r2SCAN-D4/SMD//B3LYP-D4 with no outer waters predicts that the aqueous conversion of [Bi(H2O2)(OH)(H2O)4]²⁺ (distorted pentagonal pyramidal, singlet, ligand bound by 1 OH, protonated at O and coordinated O) to [Bi(HO2)(H2O)5]²⁺ (pentagonal pyramidal, singlet, ligand bound by 1 O, protonated at O) (balanced by liquid water; ligand, in any protonation state: peroxide) (remark: not checked against measurements) has a ΔG° at 25 °C of -3.1 kJ/mol.